According to PBEsol, Sr₂HfTiO₆ (space group #25) has a formation energy of -3.36 eV/atom. According to PET-OMAD-S (machine-learned potential), In₂CH₂ (space group #119) has a formation energy of 0.72 eV/atom. According to PBE, Ta₃WC₂ (space group #164) (P-3m1 order with 12% unlike pairs) (remark: doubtful: it includes the strain energy of another functional's geometry) has a formation energy of -0.50 eV/atom. When Ge3N4 (phase not stated) is measured, the formation enthalpy is -15.7 kcal/mol, or -0.0973 eV/atom (298 K). At the MS2 level, β-Ge3N4 (space group P63/m) (remark: doubtful: it includes the strain energy of another functional's geometry) shows a formation energy of -0.05 eV/atom.